Simulation summary

an adatom of N on free-standing monolayer 1T-SnSe2 by r2SCAN+rVV10 (remark: the same atoms are lower as another defect; not checked against measurements) -> binding energy of the free neutral atom to the sheet (positive if bound) 1.99 eV
Sn_ad on free-standing ML phosphorene by r2SCAN+rVV10 (remark: not checked against measurements) -> binding energy of the free neutral atom to the sheet (positive if bound) 1.89 eV
calcium ad-atom on a single freestanding sheet of 2H-phase WS₂ by hybrid DFT (HSE06) (remark: depends on the cell's size; not checked against measurements) -> binding energy of the free neutral atom to the sheet (positive if bound) 0.60 eV
cesium ad-atom on a single freestanding sheet of 2H-phase WSe₂ by rev-vdW-DF2 (remark: depends on the cell's size; not checked against measurements) -> binding energy of the free neutral atom to the sheet (positive if bound) 1.29 eV